| Crystal | Case | Method | Remark | Result |
|---|---|---|---|---|
| amorphous In-Ga-Zn oxide (In:Ga:Zn = 1:3:6) | Ga atom (bonded to 4 O; 3.92 Å from the defect) at an O vacancy holding two H (charge 0; as two H on metals; the missing O was bonded to 2 Ga and 1 Zn; nearest metals Ga at 1.8 Å, Ga at 1.9 Å, Zn at 2.5 Å, Ga at 2.6 Å and Zn at 3.2 Å) | LAK on r2SCAN geometries | such values missed their lab check; a learned potential made the glass; the sign means little, as η is near 1 | ⁷¹Ga quadrupole coupling constant (C_Q) 16.2 MHz |
| amorphous ternary oxide containing gallium and zinc in a mole ratio of 1 to 2 | Ga atom (bonded to 4 O; 3.09 Å from the defect) at an O vacancy with one H 2.4 Å away (charge -1; as H on metal; the missing O was bonded to 1 Ga and 3 Zn; the metals nearest to the vacant site are Zn at 1.6 Å, Ga at 1.8 Å, Zn at 2.0 Å, Zn at 2.5 Å and Zn at 3.5 Å) | LAK on r2SCAN geometries | such values missed their lab check; a learned potential made the glass; metals trap two of the electrons, and in HSE06 such forms are almost never as stable as charge +1 | ⁷¹Ga quadrupole coupling constant (C_Q) 17.9 MHz |
| amorphous indium gallium zinc oxide with an atomic ratio of In:Ga:Zn = 1:4:1 | Ga atom (bonded to 4 O; 3.92 Å from the defect) at an O vacancy holding one H (charge +1; as H on metal; the missing O was bonded to 2 Ga and 1 Zn; nearest metals Zn at 1.6 Å, Ga at 1.7 Å, Ga at 3.1 Å, Ga at 3.1 Å and Ga at 3.3 Å) | LAK on r2SCAN geometries | such values missed their lab check; a learned potential made the glass | ⁷¹Ga quadrupole coupling constant (C_Q) -19.6 MHz |
| amorphous In-Ga oxide (In:Ga = 1:2) | Ga atom (bonded to 5 O; 2.62 Å from the defect) at an O vacancy holding one H (charge -1; as H on metal; the missing O was bonded to 2 In and 1 Ga; nearest metals In at 1.9 Å, In at 1.9 Å, Ga at 1.9 Å, In at 3.3 Å and Ga at 3.5 Å) | r²SCAN | such values missed their lab check; a learned potential made the glass; metals trap two of the electrons, and in HSE06 such forms are almost never as stable as charge +1; the sign means little, as η is near 1 | ⁷¹Ga quadrupole coupling constant (C_Q) -21.9 MHz; η_Q 0.90 |
| amorphous indium gallium zinc oxide with an atomic ratio of In:Ga:Zn = 1:2:1 | Ga atom (bonded to 4 O and 1 H; to 4 O without the defect; 1.88 Å from the defect) at interstitial H (charge -1; as H on metal; nearest metals Zn at 1.7 Å, Ga at 1.9 Å, Zn at 2.4 Å, Ga at 2.5 Å and In at 3.4 Å) | LAK on r2SCAN geometries | such values missed their lab check; a learned potential made the glass; usually not the lowest form at this charge | ⁷¹Ga quadrupole coupling constant (C_Q) -20.9 MHz |
| amorphous ternary oxide containing indium and gallium in a mole ratio of 2 to 1 | Ga atom (bonded to 4 O; to 5 O without the defect; 2.64 Å from the defect) at interstitial H (charge -1; as H on metal; nearest metals Ga at 1.5 Å, In at 2.5 Å, Ga at 2.6 Å, Ga at 3.1 Å and In at 3.4 Å) | LAK on r2SCAN geometries | such values missed their lab check; a learned potential made the glass; usually not the lowest form at this charge; includes a lasting rearrangement of the glass | ⁷¹Ga quadrupole coupling constant (C_Q) 29.7 MHz |
| amorphous indium gallium zinc oxide with an atomic ratio of In:Ga:Zn = 5:1:3 | Ga atom (bonded to 4 O; 2.30 Å from the defect) at interstitial H (charge +1; as a hydroxyl; nearest metals Ga at 2.3 Å, In at 2.5 Å, Ga at 2.8 Å, In at 2.9 Å and Zn at 3.0 Å) | LAK on r2SCAN geometries | such values missed their lab check; a learned potential made the glass; includes a lasting rearrangement of the glass | ⁷¹Ga quadrupole coupling constant (C_Q) 22.4 MHz |
| amorphous In-Ga oxide (In:Ga = 1:5) | Ga atom (bonded to 4 O; 3.97 Å from the defect) at an O vacancy holding one H (charge -1; as H on metal; the missing O was bonded to 3 Ga; nearest metals Ga at 2.0 Å, Ga at 2.2 Å, Ga at 2.2 Å, Ga at 3.4 Å and In at 3.5 Å) | LAK on r2SCAN geometries | such values missed their lab check; a learned potential made the glass; it may ionize in a larger cell; metals trap two of the electrons, and in HSE06 such forms are almost never as stable as charge +1 | ⁷¹Ga quadrupole coupling constant (C_Q) 15.9 MHz |
| amorphous ternary oxide containing gallium and zinc in a mole ratio of 5 to 1 | Ga atom (with a share of the trapped electrons; neighbours O at 1.87, 1.88 and 1.91 Å; nearest metal Ga at 2.43 Å; 2.99 Å from the defect) at interstitial H (charge -1; as a hydroxyl; nearest metals Ga at 2.4 Å, Ga at 2.5 Å, Ga at 2.8 Å, Ga at 3.0 Å and Ga at 3.2 Å) | r²SCAN | such values missed their lab check; a learned potential made the glass; metals trap two of the electrons; includes a lasting rearrangement of the glass | ⁷¹Ga quadrupole coupling constant (C_Q) -20.9 MHz; η_Q 0.64 |
| reduced-density amorphous InGaZnO₄ (ρ = 5.24 g cm⁻³) | Ga atom (neighbours O at 1.84, 1.86 and 1.89 Å; H at 1.53 Å; nearest metal Zn at 2.85 Å; 1.53 Å from the defect) at an O vacancy with one H 3.9 Å away (charge -1; as H on metal; the missing O was bonded to 2 In and 1 Ga; the metals nearest to the vacant site are In at 1.6 Å, In at 2.0 Å, In at 2.9 Å, In at 3.5 Å and Ga at 3.5 Å) | LAK on r2SCAN geometries | such values missed their lab check; a learned potential made the glass; metals trap two of the electrons, and in HSE06 such forms are almost never as stable as charge +1 | ⁷¹Ga quadrupole coupling constant (C_Q) -26.9 MHz; η_Q 0.09 |
| amorphous In-Ga-Zn oxide (In:Ga:Zn = 1:1:2) | Ga atom (bonded to 4 O at 1.83 to 1.91 Å) (the higher in coupling of 2 such), defect-free, quenched sample 8 | LAK on r2SCAN geometries | such values missed their lab check; a learned potential made the glass | ⁷¹Ga quadrupole coupling constant (C_Q) -7.7 MHz |
| amorphous indium gallium zinc oxide with an atomic ratio of In:Ga:Zn = 3:1:2 | Ga atom (bonded to 5 O; 2.44 Å from the defect) at interstitial H (charge -1; as a hydroxyl; nearest metals Ga at 2.4 Å, Ga at 2.5 Å, In at 2.6 Å, In at 2.7 Å and Zn at 3.2 Å) | r²SCAN | such values missed their lab check; a learned potential made the glass; it may ionize in a larger cell; metals trap two of the electrons, and in HSE06 such forms are almost never as stable as charge +1 | ⁷¹Ga quadrupole coupling constant (C_Q) 8.9 MHz; η_Q 0.25 |
| amorphous ternary oxide containing gallium and zinc in a mole ratio of 2 to 1 | Ga atom (bonded to 5 O; to 4 O without the defect; 2.98 Å from the defect) at interstitial H (charge -1; as H on metal; nearest metals Ga at 1.6 Å, Zn at 1.8 Å, Ga at 3.0 Å, Ga at 3.1 Å and Ga at 3.2 Å) | LAK on r2SCAN geometries | such values missed their lab check; a learned potential made the glass; usually not the lowest form at this charge; includes a lasting rearrangement of the glass | ⁷¹Ga quadrupole coupling constant (C_Q) -16.1 MHz |
| amorphous indium gallium zinc oxide with an atomic ratio of In:Ga:Zn = 2:1:2 | Ga atom (bonded to 4 O; 2.76 Å from the defect) at interstitial H (charge +1; as a hydroxyl; nearest metals Zn at 2.4 Å, Zn at 2.4 Å, In at 2.5 Å, In at 2.6 Å and Ga at 2.7 Å) | HSE06 on r2SCAN geometries | such values missed their lab check; a learned potential made the glass; the sign means little, as η is near 1 | ⁷¹Ga quadrupole coupling constant (C_Q) -15.4 MHz |
| am-Ga₂O₃ | Ga atom (bonded to 5 O; to 4 O without the defect; 2.69 Å from the defect) at interstitial H (charge +1; as a hydroxyl; nearest metals Ga at 2.4 Å, Ga at 2.5 Å, Ga at 2.7 Å, Ga at 3.0 Å and Ga at 3.5 Å) | HSE06 on r2SCAN geometries | such values missed their lab check; a learned potential made the glass; includes a lasting rearrangement of the glass; the sign means little, as η is near 1 | ⁷¹Ga quadrupole coupling constant (C_Q) 15.1 MHz |
| amorphous ternary oxide containing gallium and zinc in a mole ratio of 1 to 1 | Ga atom (bonded to 4 O; 3.83 Å from the defect) at an O vacancy holding one H (charge +1; as H on metal; the missing O was bonded to 2 Ga and 1 Zn; nearest metals Ga at 1.8 Å, Ga at 1.9 Å, Zn at 2.6 Å, Zn at 2.9 Å and Ga at 3.3 Å) | HSE06 on r2SCAN geometries | such values missed their lab check; a learned potential made the glass | ⁷¹Ga quadrupole coupling constant (C_Q) 9.9 MHz |
| amorphous ternary oxide containing indium and gallium in a mole ratio of 3 to 1 | Ga atom (bonded to 4 O; 3.77 Å from the defect) at an O vacancy holding one H (charge -1; as H on metal; the missing O was bonded to 2 In and 2 Ga; nearest metals Ga at 1.8 Å, In at 2.3 Å, In at 2.6 Å, Ga at 3.4 Å and Ga at 3.5 Å) | r²SCAN | such values missed their lab check; a learned potential made the glass; the structure isn't a minimum in HSE06; it may ionize in a larger cell; metals trap two of the electrons, and in HSE06 such forms are almost never as stable as charge +1; includes a lasting rearrangement of the glass | ⁷¹Ga quadrupole coupling constant (C_Q) -10.7 MHz; η_Q 0.74 |
| amorphous ternary oxide containing indium and gallium in a mole ratio of 1 to 1 | Ga atom (bonded to 5 O at 1.84 to 2.00 Å), quenched structure 5, no defects | r2SCAN with semicore states | such values missed their lab check; a learned potential made the glass | ⁷¹Ga quadrupole coupling constant (C_Q) 8.3 MHz |
| amorphous In-Ga-Zn oxide (In:Ga:Zn = 3:2:1) | Ga atom (bonded to 4 O; 2.67 Å from the defect) at an O vacancy (charge +2; the missing O was bonded to 1 In and 2 Ga; nearest metals In at 1.9 Å, Ga at 2.2 Å, Ga at 2.7 Å, Ga at 3.4 Å and Ga at 3.5 Å) | LAK on r2SCAN geometries | such values missed their lab check; a learned potential made the glass; includes a lasting rearrangement of the glass; the sign means little, as η is near 1 | ⁷¹Ga quadrupole coupling constant (C_Q) -17.1 MHz |
| amorphous indium gallium zinc oxide with an atomic ratio of In:Ga:Zn = 2:1:3 | Ga atom (bonded to 4 O at 1.82 to 1.89 Å) (the lower in coupling of 2 such), quenched structure 3, no defects | LAK on r2SCAN geometries | such values missed their lab check; a learned potential made the glass | ⁷¹Ga quadrupole coupling constant (C_Q) -22.0 MHz |
| amorphous indium gallium zinc oxide with an atomic ratio of In:Ga:Zn = 3:1:1 | Ga atom (bonded to 4 O; to 6 O without the defect; 2.65 Å from the defect) at interstitial H (charge -1; as a hydroxyl; nearest metals Ga at 2.5 Å, In at 2.6 Å, In at 2.6 Å, Ga at 2.6 Å and In at 3.1 Å) | HSE06 on r2SCAN geometries | such values missed their lab check; a learned potential made the glass; metals trap two of the electrons, and in HSE06 such forms are almost never as stable as charge +1 | ⁷¹Ga quadrupole coupling constant (C_Q) -8.6 MHz |
| amorphous indium gallium zinc oxide with an atomic ratio of In:Ga:Zn = 2:3:1 | Ga atom (bonded to 4 O at 1.79 to 1.88 Å), quenched structure 7, no defects | LAK on r2SCAN geometries | such values missed their lab check; a learned potential made the glass | ⁷¹Ga quadrupole coupling constant (C_Q) -17.3 MHz |